Computed values

When a neutral Ge vacancy in Mn3Ge (I4/mmm) (32-atom cell) is calculated with DFT (PBEsol), the mean outward shift of the defect site's first shell of neighbours is -0.057 Å and the largest shift of a host atom is 0.096 Å. When a neutral Cd-on-Zn antisite (site 2 of 2) in CdHgZn2S4 (Pm) (32-atom cell) is calculated with hybrid DFT (HSE06), the mean outward shift of the defect site's first shell of neighbours is 0.148 Å and the largest shift of a host atom is 0.159 Å. We ran DFT (r2SCAN) on a neutral vacancy on the O sublattice (next to 3 Si) in Ga₂CdSiO₆ (#164) (40-atom cell) and found that its mean outward shift of the defect site's first shell of neighbours is 0.017 Å and its largest shift of a host atom is 0.056 Å. We ran DFT (r2SCAN) on a neutral vacancy on the Pt sublattice (7-fold site) in PdPt₈CaSr₂ (#12) (36-atom cell) and found that its mean outward shift of the defect site's first shell of neighbours is -0.029 Å and its largest shift of a host atom is 0.208 Å. When a neutral Ni vacancy (11-fold site) in TiNi5Si (P4/mmm) (28-atom cell) is calculated with DFT (r2SCAN), the mean outward shift of the defect site's first shell of neighbours is -0.017 Å and the largest shift of a host atom is 0.106 Å. We ran hybrid DFT (HSE06) on a neutral Cd antisite on the Ca site in CaH₂CdO₂Cl₂ (#156) (32-atom cell) and found that its mean outward shift of the defect site's first shell of neighbours is -0.087 Å and its largest shift of a host atom is 0.217 Å. When a neutral vacancy on the F sublattice in RhSrF₆ (#166) (24-atom cell) is calculated with DFT (r2SCAN), the mean outward shift of the defect site's first shell of neighbours is -0.037 Å and the largest shift of a host atom is 0.365 Å. We ran DFT (r2SCAN) on a neutral Ge antisite on the B site in Nb₂BGe (#194) (32-atom cell) and found that its mean outward shift of the defect site's first shell of neighbours is 0.153 Å and its largest shift of a host atom is 0.154 Å. We ran DFT (r2SCAN) on a neutral Cu-on-Ag antisite in Ag6Cu (R-3) (28-atom cell) and found that its mean outward shift of the defect site's first shell of neighbours is -0.045 Å and its largest shift of a host atom is 0.070 Å. When a neutral vacancy on the Te sublattice (site 2 of 2) in TiTe₂ (#186) (24-atom cell) is calculated with r²SCAN+D3(BJ), the mean outward shift of the defect site's first shell of neighbours is 0.301 Å and the largest shift of a host atom is 0.327 Å. We ran DFT (r2SCAN) on a neutral As antisite on the Cl site in Sr₂AsCl (#166) (28-atom cell) and found that its mean outward shift of the defect site's first shell of neighbours is -0.081 Å and its largest shift of a host atom is 0.091 Å. When a neutral vacancy on the Zn sublattice (4-fold site) in Zn₂Pd₂Ca (#139) (30-atom cell) is calculated with DFT (r2SCAN), the mean outward shift of the defect site's first shell of neighbours is -0.060 Å and the largest shift of a host atom is 0.069 Å. When a neutral Ag antisite on the Co site (site 1 of 3) in AgCo₃Nb₂ (#40) (36-atom cell) is calculated with DFT (PBEsol), the mean outward shift of the defect site's first shell of neighbours is 0.088 Å and the largest shift of a host atom is 0.189 Å. We ran DFT (r2SCAN) on a neutral Al antisite on the Ag site (site 5 of 5) in AlZn₃Ag₁₂ (#123) (32-atom cell) and found that its mean outward shift of the defect site's first shell of neighbours is -0.025 Å and its largest shift of a host atom is 0.098 Å. We ran DFT (r2SCAN) on a neutral Sr vacancy (3-fold site) in orthorhombic Sr2Si (Pnma) (24-atom cell) and found that its mean outward shift of the defect site's first shell of neighbours is 0.202 Å and its largest shift of a host atom is 0.362 Å. We ran DFT (r2SCAN) on a neutral vacancy on the C sublattice (site 2 of 2) in Y₈C₄Bi (#12) (26-atom cell) and found that its mean outward shift of the defect site's first shell of neighbours is 0.093 Å and its largest shift of a host atom is 0.133 Å. When a neutral vacancy on the Cu sublattice (site 5 of 7) in SnZnCu₁₄ (#38) (48-atom cell) is calculated with DFT (r2SCAN), the mean outward shift of the defect site's first shell of neighbours is -0.020 Å and the largest shift of a host atom is 0.049 Å. When a neutral vacancy on the Mo sublattice in Chevrel-phase SnMo₆Se₈ (30-atom cell) is calculated with DFT (r2SCAN), the mean outward shift of the defect site's first shell of neighbours is -0.045 Å and the largest shift of a host atom is 0.618 Å. When a neutral vacancy on the Cd sublattice (site 1 of 2) in HgCd₂Mg₃Te₆ (#8) (36-atom cell) is calculated with DFT (r2SCAN), the mean outward shift of the defect site's first shell of neighbours is -0.211 Å and the largest shift of a host atom is 0.299 Å. We ran hybrid DFT (HSE06) on a neutral Te-on-Pb antisite (site 3 of 4) in Pb8Se5Te3 (R-3m) (48-atom cell) and found that its mean outward shift of the defect site's first shell of neighbours is -0.039 Å and its largest shift of a host atom is 0.390 Å. We ran DFT (r2SCAN) on a neutral vacancy on the Zn sublattice (next to 1 Se and 3 Te) in Zn₂Cd₅Se₃Te₄ (#160) (42-atom cell) and found that its mean outward shift of the defect site's first shell of neighbours is -0.085 Å and its largest shift of a host atom is 0.178 Å. We ran DFT (r2SCAN) on a neutral As vacancy (site 3 of 7) in In5Ga2As7 (R3m) (42-atom cell) and found that its mean outward shift of the defect site's first shell of neighbours is -0.233 Å and its largest shift of a host atom is 0.449 Å. We ran r²SCAN+D3(BJ) on a neutral vacancy on the Sb sublattice (next to 1 Se and 5 Te) in Sb₂SeTe₂ (#2) (30-atom cell) and found that its mean outward shift of the defect site's first shell of neighbours is -0.023 Å and its largest shift of a host atom is 0.222 Å. We ran r²SCAN+D3(BJ) on a neutral vacancy on the Cl sublattice in BrCl (#63) (32-atom cell) and found that its mean outward shift of the defect site's first shell of neighbours is -1.038 Å and its largest shift of a host atom is 1.937 Å. We ran DFT (r2SCAN) on a neutral Si antisite on the Mn site (14-fold site) in FeMnSi (#156) (36-atom cell) (remark: not the ground state; doubtful) and found that its mean outward shift of the defect site's first shell of neighbours is -0.006 Å and its largest shift of a host atom is 0.060 Å. When a neutral vacancy on the Pt sublattice in PtCaP (#164) (54-atom cell) is calculated with DFT (r2SCAN), the mean outward shift of the defect site's first shell of neighbours is 0.072 Å and the largest shift of a host atom is 0.121 Å. When a neutral P-on-Al antisite (site 4 of 4) in In2Al4P5Sb (Cm) (36-atom cell) is calculated with DFT (r2SCAN), the mean outward shift of the defect site's first shell of neighbours is 0.060 Å and the largest shift of a host atom is 0.279 Å. When a neutral Mn antisite on the Ge site in Mn₆Ge₂P (#189) (27-atom cell) is calculated with DFT (r2SCAN), the mean outward shift of the defect site's first shell of neighbours is 0.057 Å and the largest shift of a host atom is 0.172 Å. When a neutral vacancy on the N sublattice in NbN (#189) (36-atom cell) is calculated with DFT (r2SCAN), the mean outward shift of the defect site's first shell of neighbours is -0.006 Å and the largest shift of a host atom is 0.062 Å. When a neutral vacancy on the Ru sublattice in RuCl₂Br (#9) (32-atom cell) is calculated with r²SCAN+D3(BJ), the mean outward shift of the defect site's first shell of neighbours is -0.031 Å and the largest shift of a host atom is 0.225 Å. When a neutral vacancy on the O sublattice (3-fold site) in CoLiPO₄ (#15) (42-atom cell) is calculated with DFT (r2SCAN) (remark: doubtful: the result may have an error that comes from the set-up or the analysis), the mean outward shift of the defect site's first shell of neighbours is -0.186 Å. We ran DFT (r2SCAN) on a neutral Ge-on-Al antisite in Ca2Zn4AlGe3 (P-4m2) (40-atom cell) and found that its mean outward shift of the defect site's first shell of neighbours is 0.005 Å and its largest shift of a host atom is 0.062 Å.